a near-interface Ge vacancy in SiO2/Si0.5Ge0.5(001) (Si0.5Ge0.5 pseudomorphic to Si) (2.0 Å deep in Si0.5Ge0.5 from interface 2, site coordinated by 1 Ge and 3 Si) was studied in TASK (remark: one site in one model; one charge is only metastable; the defect moves or rebonds away from this site; not converged with the cell's size; the same calculation in HSE06 missed its lab check), where its transition level above valence band of Si0.5Ge0.5 (+2/+1) equals -0.86 eV.